First-principles data

According to DFT (r2SCAN), a nearest-neighbor N_{i}–H_{i} pair in wurtzite gallium nitride (charge 0, C1 symmetry, local vibrational mode: the 4th highest of 8, mainly a stretch of N-N) has an isotopic shift in harmonic frequency on replacing the defect's ¹⁴N with ¹⁵N of -17.9 cm⁻¹ and an isotopic shift in harmonic frequency on replacing ¹⁴N with ¹⁵N at a site 1.02 Å from the defect's H of -17.7 cm⁻¹.

According to DFT (r2SCAN), interstitial N in beta-Ga2O3 [C2/m] (charge 0, at a 3-fold site of O, C1 symmetry, local vibrational mode: the only one, mainly a stretch of O-N) (remark: its lab check passed, but had no case like this) has an isotopic shift in harmonic frequency on replacing the defect's ¹⁴N with ¹⁵N of -21.6 cm⁻¹ and a change in harmonic vibrational frequency on ¹⁸O labelling of one ¹⁶O lying 1.33 Å from the N of the defect of -33.6 cm⁻¹.

According to DFT (r2SCAN), a nearest-neighbor O_{i}–Si_{Ga} pair in InGaZnO4 (IGZO) [P2/m] (Ga and Zn ordered in rows, charge +1, C1 but nearly Cs symmetry, local vibrational mode: the 3rd highest of 4) (remark: its lab check passed, but had no case like this) has a Δω_harm (²⁸Si→³⁰Si at defect Si) of -10.0 cm⁻¹.

At the DFT (r2SCAN) level, a C_{O} center in monoclinic hafnium oxide (charge +4, at a 3-fold site of O, C1 symmetry, local vibrational mode: the 3rd highest of 3) (remark: its lab check passed, but had no case like this; may lie within the host's longitudinal optical band) shows a harmonic isotopic shift Δν relative to ¹²C on ¹³C labeling of the defect's C atom of -4.4 cm⁻¹.

According to DFT (r2SCAN), F on O's site next to interstitial H in Si2N2O [Cmc21] (charge -2, C1 symmetry, local vibrational mode: the only one, mainly a stretch of Si-H) (remark: the structure may be metastable in r2SCAN) has a change in harmonic wavenumber upon deuteration at the defect's H site of -505.3 cm⁻¹ and a harmonic H/D frequency ratio with the defect's H replaced by D of 1.393.

According to DFT (r2SCAN), a nearest-neighbor O_{i}–H_{i} pair in 4H-silicon carbide (4H polytype, charge +1, Cs symmetry, local vibrational mode: the 7th highest of 7, in a phonon gap) (remark: its lab check passed, but had no case like this) has a harmonic wavenumber shift Δν on substituting ¹⁸O for ¹⁶O at the defect's oxygen site of -9.0 cm⁻¹.

According to DFT (r2SCAN), interstitial H next to interstitial H in zinc-blende SiGe [F-43m] (an ordered alloy, charge 0, C2v symmetry, local vibrational mode: the 4th highest of 4, mainly a rattling of the whole H2 molecule) has a Δω_harm (H → D at both defect H atoms) of -183.5 cm⁻¹ and a H/D wavenumber ratio in the harmonic approximation on deuteration of both of the defect's hydrogen atoms of 1.384.

According to DFT (r2SCAN), interstitial O in α-quartz SiO2 [P3221] (charge -2, C1 symmetry, local vibrational mode: the only one, mainly a stretch of Si-O, in a phonon gap) (remark: its lab check passed, but had no case like this; may lie within the host's longitudinal optical band) has a harmonic frequency shift on substituting ³⁰Si for ²⁸Si at a neighboring site 1.67 Å from the defect O atom of -8.3 cm⁻¹.